Simulation summary

Within HISS, CrCu$_3$Te$_2$Se$_2$ (space group Cmm2, no. 35) is found to have a calculated electronic band gap of 0.00 eV.

BeS (space group P$\bar{3}$m1, no. 164) was studied in DD-PBE0, where its calculated electronic band gap equals 5.25 eV. Measurements on BeS (F-43m) find a band gap of 5.5 eV.

ZnNi$_2$Sb (space group Fm$\bar{3}$m, no. 225) was studied in PBEsol+DMFT, where its calculated electronic band gap equals 0.00 eV.

Within GW (G₀W₀@HSE06), O (space group P42/mnm) is found to have a calculated electronic band gap of 8.99 eV.